First-principles data

## Mo(110), with half a layer of O in threefold hollows (2×1), recoil ejection of Mo from the surface, kick along the outward normal to the Mo atom, which has 10 Mo-Mo and 1 Mo-O bonds to the surface and lies 1.20 Å below the highest atom, 1.12 nm² cell at 0 K, one trajectory after a recoil of 9.246 eV
r²SCAN molecular dynamics results
displacement of Mo along the outward surface normal after 122.28 fs: 3.50 Å
displacement of Mo along the outward surface normal after 161.28 fs: 4.04 Å
displacement of Mo along the outward surface normal after 206.28 fs: 4.53 Å
displacement of Mo along the outward surface normal after 260.28 fs: 5.02 Å